Simulation summary

## In3Pt2PdY3 (P-62m)
DFT (r2SCAN) results
ρ (I ∥ a) at room temperature: 66 uOhm cm
ρ (I ∥ c) at room temperature: 22 uOhm cm

## RuSi (Immm)
DFT (r2SCAN) results
ρ (I ∥ a) at room temperature: 12 uOhm cm
b-axis resistivity at room temperature: 19 uOhm cm
ρ (I ∥ c) at room temperature: 71 uOhm cm